First-principles data

Nb2Fe3Ge (P63/mmc)
functional: DFT (r2SCAN)
reflectance (450 nm): 54 %
reflectance (550 nm): 57 %
reflectance (633 nm): 54 %
reflectance (650 nm): 54 %

Ga5AuRh6 (Cmmm)
functional: DFT (r2SCAN)
reflectance (450 nm): 50 %
reflectance (550 nm): 50 %
reflectance (633 nm): 51 %
reflectance (650 nm): 51 %

Zr2YB6 (P6/mmm)
functional: DFT (r2SCAN)
reflectance (450 nm): 44 %
reflectance (550 nm): 48 %
reflectance (633 nm): 45 %
reflectance (650 nm): 44 %

Zn9Pd2Ca3 (Immm)
functional: DFT (r2SCAN)
reflectance (450 nm): 64 %
reflectance (550 nm): 74 %
reflectance (633 nm): 75 %
reflectance (650 nm): 75 %

ZnRh2Ca2 (C2/c)
functional: DFT (r2SCAN)
reflectance (450 nm): 49 %
reflectance (550 nm): 51 %
reflectance (633 nm): 50 %
reflectance (650 nm): 51 %

La3B4 (Immm)
functional: DFT (r2SCAN)
reflectance (450 nm): 45 %
reflectance (550 nm): 46 %
reflectance (633 nm): 52 %
reflectance (650 nm): 53 %

Mg6ScY2 (P6/mmm)
functional: DFT (r2SCAN)
reflectance (450 nm): 56 %
reflectance (550 nm): 64 %
reflectance (633 nm): 65 %
reflectance (650 nm): 64 %

Au2SbF8 (C2/m)
functional: r²SCAN+rVV10
reflectance (450 nm): 22 %
reflectance (550 nm): 6 %
reflectance (633 nm): 26 %
reflectance (650 nm): 29 %

Sr3Cu11 (Immm)
functional: DFT (r2SCAN)
reflectance (450 nm): 53 %
reflectance (550 nm): 59 %
reflectance (633 nm): 63 %
reflectance (650 nm): 64 %

Os3U (Pm-3m)
functional: DFT (r2SCAN)
reflectance (450 nm): 62 %
reflectance (550 nm): 59 %
reflectance (633 nm): 59 %
reflectance (650 nm): 59 %

Pd7Ca (Fm-3m)
functional: DFT (r2SCAN)
reflectance (450 nm): 54 %
reflectance (550 nm): 60 %
reflectance (633 nm): 63 %
reflectance (650 nm): 63 %

Cu3Au8Zn2 (Cmmm)
functional: DFT (r2SCAN)
reflectance (450 nm): 55 %
reflectance (550 nm): 70 %
reflectance (633 nm): 80 %
reflectance (650 nm): 81 %

simple cubic bismuth
functional: r²SCAN+rVV10
reflectance (450 nm): 98 %
reflectance (550 nm): 98 %
reflectance (633 nm): 98 %
reflectance (650 nm): 98 %

cubic Laves phase Ru2La
functional: DFT (r2SCAN)
reflectance (450 nm): 57 %
reflectance (550 nm): 66 %
reflectance (633 nm): 71 %
reflectance (650 nm): 71 %

Ba2MgAu7 (P-4m2)
functional: DFT (r2SCAN)
reflectance (450 nm): 40 %
reflectance (550 nm): 55 %
reflectance (633 nm): 58 %
reflectance (650 nm): 59 %

ZnPdZr6 (Pm-3)
functional: DFT (r2SCAN)
reflectance (450 nm): 61 %
reflectance (550 nm): 67 %
reflectance (633 nm): 71 %
reflectance (650 nm): 71 %